## reaction Me-amd* → CH3NC(CH3)NCH2* + H* on Ru(10-15) precovered with 23.6 B per nm², 1.35 nm² cell, Me-amd: N,N'-dimethylacetamidinate
rev-vdW-DF2 results
remark: the barrier may be far too high, as the path may not begin at the reactant's lowest pose; the surface itself rearranges; the search may have missed a lower arrangement of the layer; the barrier may be too low, as DFT didn't follow the whole path
C-H distance in the transition state (breaking bond): 1.68 Å
magnitude of the transition state's imaginary frequency (rigid slab): 590 cm-1
net Bader charge on the adsorbate in the transition state: -0.58 e
zero-point correction to the forward barrier: -0.16 eV

## reaction Ir(acac)(CO)2* → Ir(CH3C(O)CHC(CH2)O)(CO)2* + H* on Ir(100), acac: acetylacetonate
rev-vdW-DF2 results
remark: it probably has a faster way to split
C-H distance in the transition state (breaking bond): 1.31 Å
magnitude of the transition state's imaginary frequency (rigid slab): 314 cm-1
net Bader charge on the adsorbate in the transition state: -0.25 e
zero-point correction to the forward barrier: -0.12 eV

## CH₃OH(ad) → CH₂OH(ad) + H(ad) on EtCp/Rh(111) (EtCp precoverage 1.9 × 10¹⁴ cm⁻²), A = 1.57 nm²
rev-vdW-DF2 results
C-H distance in the transition state (breaking bond): 1.52 Å
magnitude of the transition state's imaginary frequency (rigid slab): 901 cm-1
net Bader charge on the adsorbate in the transition state: -0.07 e
zero-point correction to the forward barrier: -0.14 eV

## *HCOOH → *COOH + *H on C₆H₆*-precovered Mo(110), 1.7 C₆H₆* nm⁻², A = 1.75 nm²
rev-vdW-DF2 results
remark: the barrier may be too high, as the path starts above the reactants' lowest state
C-H distance in the transition state (breaking bond): 1.42 Å
magnitude of the transition state's imaginary frequency (rigid slab): 528 cm-1
net Bader charge on the adsorbate in the transition state: -1.03 e
zero-point correction to the forward barrier: -0.14 eV